slab of hexagonal wurtzite GaN(0001) in contact on both sides with the B-terminated surface of short-circuited ZrB2(0001) electrodes, 8 cation planes thick, AlB2-type ZrB2 strained to fit the film, abrupt single-domain model, at the interface that the polarization points toward; r2SCAN+rVV10 (remark: not checked against measurements); areal density of contacts between gallium in the film and boron in the electrode: 11.4 per nm²; minimum Ga(film)–B(electrode) interatomic distance d_min: 2.19 Å; average Ga(film)–B(electrode) bond length: 2.19 Å